Computed values

Within HSE06 ΔSCF on r2SCAN+rVV10 geometries, an F atom (in CHF2; bonded to C; one of 2 alike) of reacted CF2 (turned into CHF2 (with H from the slab, on O)) on silicon (100) surface (2×1) whose dimers each carry one hydrogen atom and one OH group, with all the groups on the same side of the row (θ = 0.85 nm⁻²) (remark: not checked against measurements; other products may be lower) is found to have a core-level F 1s binding-energy shift (relative to F bonded to C in gaseous CF2) of -4.07 eV.
Within transition-state theory on r2SCAN+rVV10, the reaction O-[C3H9Si]* + MoF6 → O-MoF5* + [C3H9Si]F at a full inhibitor layer of (dimethylamino)trimethylsilane (bound by SiMe3(NMe2) + H* → SiC3H9* + C2H7N; 2.8 per nm²), less one molecule per cell, on amorphous SiO<sub>2</sub> with 4.1 OH/nm² (1.45 nm² supercell, gas pressure 10 Pa) (remark: not checked against measurements; an unconfirmed saddle; one patch of a glass that a learned potential made; the slab has a lower form; with estimated vibrations) is found to have a log10 of the prefactor of the reaction from the adsorbed state in s⁻¹ (400 °C) of 11.2 and a log10 of the rate constant of the reaction from the adsorbed state in s⁻¹ (400 °C) of 0.7.
adsorbed H atoms on the Si-terminated RhSi(011) facet, MnP prototype, axis order b < a < c (1.58 nm² of surface per periodic cell) was studied in RPBE//rev-vdW-DF2 (remark: not checked against measurements; lies above a mixture of thinner and denser layers in rev-vdW-DF2), where its mean formation energy per adsorbate (2.5 per nm², against H2(g)) equals -0.20 eV and its mean formation energy per adsorbate (5.1 per nm², against H2(g)) equals -0.20 eV.
Within r2SCAN+rVV10 on rescaled rev-vdW-DF2 geometries, Al in place of one Rh atom 0.2 Å below the Al/Rh-terminated RhAl(110) surface (remark: the same calculation in rev-vdW-DF2 missed its lab check on pure metals) is found to have a substitution energy (Al taken from solid Al, Rh returned to solid Rh) of 1.05 eV.
Within PBEsol on r2SCAN geometries, interstitial Pb in amorphous Pd<sub>78</sub>Cu<sub>6</sub>Si<sub>16</sub> (optimized from starting points in the largest free-volume pockets, avg. over sites) (remark: not checked against measurements; a learned potential made the glass) is found to have a solution energy (against bulk Pb) of -0.18 eV and a solution energy at the easiest hop's saddle (against bulk Pb) of 1.08 eV.
The complex formed by a Ti-for-Si substitution and interstitial H in beta-trisilicon tetranitride (P6<sub>3</sub>/m) (q = +1, point group C1) was studied in RPBE at r2SCAN's lattice, where its bond length H-N (at the defect) equals 1.079 Å and its distance H···N (to the nearest acceptor that the defect's H faces) equals 1.632 Å.
Within r2SCAN, an O atom (bonded to 2 In and 2 Ga; 2.76 Å from the defect) at interstitial H (charge -1; as H on metal; nearest metals In at 1.8 Å, Ga at 1.9 Å, Ga at 3.2 Å, In at 3.3 Å and Ga at 3.7 Å) in indium gallium oxide (amorphous, 1 In per 2 Ga) (remark: not checked against measurements; a learned potential made the glass; usually not the lowest form at this charge; without the cell's charged background, about 0.2 eV higher per unit of positive charge; with the core hole its sign may differ) is found to have an initial-state O 1s binding-energy shift (relative to its element's mean in the defect-free film) of -0.63 eV and an initial-state O 1s binding-energy shift (relative to the same atom without the defect) of -0.11 eV.
Within PBEsol, the asymmetric 27.8° grain boundary (2 -8 7)/(-10 4 1) (Σ13) in fcc Al (remark: not checked against measurements; sensitive to the k-points) is found to have a grain boundary energy of 0.52 J/m².
rutile-phase TiO<sub>2</sub> containing 1 Be in place of Ti and 2 F in place of O per 16 formula units (stress-free P1 phase, most stable arrangement tested, ideal rutile frame with a ≤ b, single-domain state at fixed strain and 0 K) was studied in r2SCAN+rVV10 with PBEsol's Born charges and ε∞ (remark: this method missed its lab check; the rutile cell is partly reconstructed; the rutile cell can't hold a distortion that may lower it; undoped rutile TiO2 comes out much too soft), where its permittivity between fields of ±1 MV/cm (along c) equals 140, its polarization induced by 1 MV/cm (along c, in the stiffer sense) equals 12.28 μC/cm², its energy density stored at 1 MV/cm (along c, in the stiffer sense) equals 5.96 J/cm³, its polarization induced by 1 MV/cm (along c, in the softer sense) equals 12.34 μC/cm² and its energy density stored at 1 MV/cm (along c, in the softer sense) equals 6.04 J/cm³.
gaseous SiH2Et2 (name: diethylsilane) was studied in ωB97M-V//ωB97X-D3(BJ) (remark: not checked against measurements), where its vertical ionization energy equals 10.23 eV and its adiabatic ionization energy equals 9.28 eV.
The bound O–vacancy pair, with the vacancy on the Ru site, in Ru<sub>2</sub>Al<sub>3</sub> intermetallic (I4/mmm) (O adjacent to 5 Al) was studied in r2SCAN (remark: not checked against measurements), where its binding energy of interstitial O to the vacancy (positive if they attract, without zero-point energy) equals 2.68 eV and its binding energy of interstitial O to the vacancy (positive if they attract, with zero-point energy) equals 2.70 eV.
Within ωB97M-V//ωB97X-D3(BJ), the gas-phase dissociation InHEt2⁻ → InEt2⁻ + H (remark: not checked against measurements) is found to have a dissociation energy at 0 K of 2.10 eV.
the transition state of the gas-phase protolysis Ir(C2H4)2Cp + HI → Ir(C2H4)2I + CpH (reaction path with 2S+1 = 1) was studied in ωB97X-D3(BJ), where its Ir-C distance (breaking bond) equals 2.21 Å, its Ir-C Mayer bond order (breaking bond) equals 1.95, its H-I distance (breaking bond) equals 2.75 Å, its H-I Mayer bond order (breaking bond) equals 0.10, its Ir-I distance (forming bond) equals 4.17 Å and its Ir-I Mayer bond order (forming bond) equals 0.08.
the product complex (PC) for the abstraction MoCl<sub>5</sub>(g) + CH<sub>3</sub>(g) → MoCl<sub>4</sub>(g) + CH<sub>3</sub>Cl(g) (triplet multiplicity) was studied in ωB97X-D3(BJ), where its entropy at 298 K and 1 bar relative to the separated reactants equals -133.8 J/(mol K), its total Hirshfeld charge on the first reactant's atoms equals -0.14 e and its net spin population on the first reactant's atoms equals 2.00.
the Σ41 (540)[001] symmetric tilt grain boundary in fcc Au was studied in PBEsol (remark: not checked against measurements; may depend on the cell's size), where its work of separation equals 2.16 J/m².
Within r2SCAN+rVV10//rev-vdW-DF2, cyclo[C(CH<sub>2</sub>CH<sub>3</sub>)(SiH<sub>3</sub>)CHCHCHCH]* on Ni/Si-terminated NiSi(111) (remark: the same calculation in rev-vdW-DF2 missed its lab check; some starts fell apart, so it may be short-lived) is found to have an adsorption energy (negative if bound) of -2.06 eV and a formation energy (against CH4(g), SiH4(g) and H2(g)) of 6.10 eV.
the gas-phase dissociative ionization e⁻ + SnEt → Sn⁺ + C2H5 + 2 e⁻ was studied in r2SCAN-D4//ωB97X-D3(BJ) (remark: not checked against measurements), where its thermochemical threshold energy at 0 K equals 9.13 eV.
Within PBEsol, CaPdSn<sub>2</sub> intermetallic (Cmcm) (structure optimized with r2SCAN, axes chosen so that b > c > a) is found to have a product ρλ of resistivity and mean free path (constant mean free path, along a) of 19.4 ×10⁻¹⁶ Ω m², a product ρλ of resistivity and mean free path (constant mean free path, along b) of 18.0 ×10⁻¹⁶ Ω m², a product ρλ of resistivity and mean free path (constant mean free path, along c) of 14.4 ×10⁻¹⁶ Ω m² and a product ρλ of resistivity and mean free path (constant mean free path, from the conductivity's mean over directions) of 17.0 ×10⁻¹⁶ Ω m².
Ge (Fd-3m) (in compression along [110], other stresses relaxed) was studied in HSE06 on r2SCAN geometries (remark: not checked against measurements; a rough estimate, from a coarse k-mesh), where its ideal compressive strength (estimated at r2SCAN's peak strain) equals 22.7 GPa.
an isolated pair of neutral Ag and Bi atoms (lowest electronic state found, relative to the separate atoms) was studied in scalar-relativistic ωB97M-V (remark: not checked against measurements; lacks spin-orbit coupling, which matters here), where its interaction energy (2 Å apart) equals 2.845 eV, its interaction energy (2.2 Å apart) equals -0.003 eV and its interaction energy (2.4 Å apart) equals -1.155 eV.
Within scalar-relativistic LDA, the isolated neutral S–K diatomic system (state: lowest found, energy reference: free atoms) (remark: not checked against measurements) is found to have an interaction energy (1 Å apart) of 80.32 eV, an interaction energy (1.1 Å apart) of 50.57 eV, an interaction energy (1.2 Å apart) of 32.21 eV, an interaction energy (1.3 Å apart) of 20.89 eV, an interaction energy (1.4 Å apart) of 13.90 eV and an interaction energy (1.5 Å apart) of 9.176 eV.
the aqueous cleavage of the Y-O bond of YF2(H2O)-OY(OH)2(H2O) (a cluster model of Y2O3) by F⁻ (3 further explicit waters, etchant at 1 mol/L, a path on which the metal first binds the new group) was studied in ωB97M-V/C-PCM//B3LYP-D4 (remark: this method missed its lab check; the change with temperature is unreliable; the metal has fewer neighbors than in many solids, so may react far more easily than its film; the metal may hold too few waters; ωB97M-V's barriers on metals are below measured ones; forms with a further bridge, which can be much lower, were left out), where its log10 of the Eyring rate per bond in s⁻¹ (80 °C, 1 mol/L of etchant) equals 3.8.
Within HSE06 on r2SCAN geometries, Si (Fd-3m) with Tl on 3.12% of the Si sites (1.5×10²¹ cm⁻³) (periodic array of neutral dopants, at the undoped r2SCAN lattice, no spin-orbit coupling) (remark: not checked against measurements) is found to have a number of free holes per dopant of 1 and a computed band gap of the undoped host of 1.142 eV.
An ordered alloy with Si substituting for 1 of 8 As atoms in gallium monoarsenide (GaAs) (F-43m) (cell formula Ga<sub>8</sub>As<sub>7</sub>Si, SG F-43m, charge 0, tensile axis [111], other σ<sub>ij</sub> = 0) was studied in r2SCAN, where its true tensile stress (at 1% tensile strain) equals 1.11 GPa, its true tensile stress (at 2.5% tensile strain) equals 2.86 GPa, its true tensile stress (at 5% tensile strain) equals 5.66 GPa, its true tensile stress (at 7.5% tensile strain) equals 8.31 GPa, its true tensile stress (at 10% tensile strain) equals 10.6 GPa and its true tensile stress (at 12.5% tensile strain) equals 12.4 GPa.